Calculated properties

We ran r2SCAN meta-GGA on the tungsten-zinc pair (W_{In}–Zn_{In}) in bixbyite In2O3 (charge state +2, at the In site coordinated by 6 O at 2.13–2.23 Å) and found that its Bader charge of one In atom 2.9 Å from the defect center is 1.94 e, its Bader charge of one O atom 3.0 Å from the defect center is -1.21 e, its Bader charge of one In atom 3.1 Å from the defect center is 1.95 e, its ⟨q_Bader⟩ over 2 O atoms at 3.4 Å from the defect centre is -1.26 e, its Bader charge of one In atom 3.8 Å from the defect center is 1.94 e and its Bader charge of one O atom 3.9 Å from the defect center is -1.27 e.
When a shorted capacitor of polar (Pca21) HfO2 (001) between Hf-ended HfN(111) electrodes (8 cation planes thick, rock-salt HfN strained to fit the film, abrupt single-domain model, polarization counted from cubic fluorite, at the interface that the polarization points toward) is calculated with r²SCAN+rVV10 (remark: not checked against measurements; the electrode is strained by up to 5.8%), the interface distance d from the film's terminal cations to the electrode's first atomic layer is 2.67 angstrom, the rumpling of the electrode's first atomic plane is 0.38 angstrom, the Bader charge summed over the near half of the electrode, per interface area is 2.52 e/nm², the ⟨q_Bader⟩ of the film's outermost O atoms is -1.36 e and the maximum height of the film's O atoms above its outermost cation plane is 1.19 angstrom.